Computed values

DD-PBE0 on HSE06 geometries gives a tantalum-for-zirconium substitution next to a chlorine-for-oxygen substitution in m-ZrO2 (charge -1, spin 1/2, on the O site with 3 Zr at a mean 2.09 Å, about C1 symmetry, nucleus: Zr with 7 O at 2.07 to 2.30 Å, 3.39 Å from the atom with the most spin) (remark: hardly checked against measurements for such a metal; this charge is never the stable one; the isotropic part is numerically unsure by about 3 MHz; the isotropic part lacks core polarization) a ⁹¹Zr isotropic hyperfine coupling constant of -6.87 MHz.